Q: What does r²SCAN+rVV10 give for F6 Pb2 Sn1 in Pnma, No. 62?
A: The frequency of the lowest Γ-point optical mode is 18 1/cm, the max. Gamma-point phonon frequency (incl. LO/TO splitting) is 404 1/cm and the smallest eigenvalue of the total (electronic + ionic) static dielectric tensor is 30.49.

Task: estimate the r²SCAN result for K2NbO3(OH) in P2/c.
Answer: E_form -2.3 eV/atom

Q: What does PBEsol, at 300 K with vibrations give for C1 Ge3 Hf3 Nb2 in P63/mcm, No. 193?
A: The finite-temperature volume V at 300 K (DFT-PBEsol, vibrations included) is 15.96 Å3/atom.

Task: estimate the r²SCAN+rVV10 result for Al1 Ga1 Se4 Zn1 in I-4, No. 82.
Answer: E_form -0.9 eV/atom

Task: estimate the r²SCAN+rVV10 result for Ba1 Cl6 Tl4 in P4/mmm, No. 123.
Answer: E_form -1.7 eV/atom

Task: estimate the r²SCAN result for Mg2Pt5Zn3 in Pmmm.
Answer: 300 K resistivity of 8-nm-wide square nanowires calculated with the r²SCAN functional 11.4 μΩ-cm

Q: What does PBEsol give for O3 Tl1 W1 in Pm-3m, No. 221 (wavelength: 633, thickness: 200)?
A: The minimum plasma energy over polarizations is 5.15 eV, the ratio of the second-largest to the largest principal plasma energy is 1, the photon-energy span of the optically clear window above the lowest-lying plasmon mode is 0.31 eV, the reflectivity R(λ = 633 nm) is 6 %, the −ε′/ε″ (633 nm) is 0.00 and the color coordinate L* is 44.

Task: estimate the PBEsol result for TiGeTe in P4/nmm.
Answer: E_form -0.6 eV/atom

Q: What does HSE06 give for Al1 Ba1 Ge1 H1 in P3m1, No. 156?
A: The computed lowest direct bandgap is 1.64 eV.

Q: What does r²SCAN+rVV10 give for Cl2 Cs1 Cu1 in Cmcm, No. 63?
A: The crystallographic density D_x is 4.05 g/cc, the decomposition energy ΔE_d (compound minus competing phases) is 34 meV atom⁻¹ and the cohesive energy of the solid is 3.37 eV/atom.

Q: What does r²SCAN+D4 give for Te2 Zr3 in I4/mmm, No. 139?
A: The crystallographic density D_x is 6.75 g/cc, the decomposition energy ΔE_d (compound minus competing phases) is 37 meV atom⁻¹ and the N(E_F) is 0.37 per eV per atom.

Q: What does HSE06 give for GeS (germanium monosulfide) in C2/m, No. 12?
A: The computed electronic band gap is 1.5 eV.
When GeS (orthorhombic, Pnma) is measured, the band gap is 1.8 eV.